{"formula": "YPd2In", "sg": "No. 225", "xc": "isotropic Eliashberg theory in PBEsol", "Tc (isotropic Migdal–Eliashberg) [K]": 1.0}
{"formula": "LaThPt2Si2", "sg": "No. 187", "xc": "isotropic Eliashberg theory in PBEsol", "Tc (isotropic Migdal–Eliashberg) [K]": 5.6}
{"formula": "NaCaPtH6", "sg": "F-43m", "xc": "isotropic Eliashberg theory in r2SCAN", "Tc (isotropic Migdal–Eliashberg) [K]": 1.3}
{"formula": "Pt3Bi2", "sg": "No. 166", "xc": "isotropic Eliashberg theory in PBEsol", "Tc (isotropic Migdal–Eliashberg) [K]": 0.0}
{"formula": "CaZnAl3", "sg": "No. 107", "xc": "isotropic Eliashberg theory in PBEsol", "Tc (isotropic Migdal–Eliashberg) [K]": 0.0}
{"formula": "Ba2PtAuSb2", "sg": "P-6m2", "xc": "isotropic Eliashberg theory in PBEsol", "Tc (isotropic Migdal–Eliashberg) [K]": 0.1}
{"formula": "NaAu2", "sg": "Fd-3m", "xc": "isotropic Eliashberg theory in PBEsol", "Tc (isotropic Migdal–Eliashberg) [K]": 0.0}
{"formula": "LiAuSn", "sg": "No. 194", "xc": "isotropic Eliashberg theory in PBEsol", "Tc (isotropic Migdal–Eliashberg) [K]": 1.1}
{"formula": "Ba2CuSi", "sg": "No. 194", "xc": "isotropic Eliashberg theory in PBEsol", "Tc (isotropic Migdal–Eliashberg) [K]": 1.4}
{"formula": "ReAl", "sg": "No. 129", "xc": "isotropic Eliashberg theory in PBEsol", "Tc (isotropic Migdal–Eliashberg) [K]": 0.0}
{"formula": "NaCu2P2", "sg": "No. 139", "xc": "isotropic Eliashberg theory in PBEsol", "Tc (isotropic Migdal–Eliashberg) [K]": 0.0}
{"formula": "Pd6PbSe2", "sg": "No. 107", "xc": "isotropic Eliashberg theory in PBEsol", "Tc (isotropic Migdal–Eliashberg) [K]": 0.2}